Computed values

Crystal; Space group; System; Theory; Result
trigonal CsCu₃O₂; No. 164; -; r2SCAN; bulk modulus 21 GPa
tetragonal Ti₂CrRh; No. 123; (100) slab; r2SCAN; work function 3.5 eV
tetragonal ordered Mg₀.₅Zn₀.₅SiP₂; No. 82; -; a photovoltaic cell's simulation (drift-diffusion, with HSE06's gap and AMSET on r2SCAN's bands); "cell efficiency under the laser at 405 nm 43.8 %; fill factor under the laser at 405 nm 88 %; short-circuit current per watt under the laser at 405 nm 316 mA/W; open-circuit voltage under the laser at 405 nm 1.58 V"
orthorhombic Rh₂InSi; No. 62; (201) slab; r2SCAN; work function 4.5 eV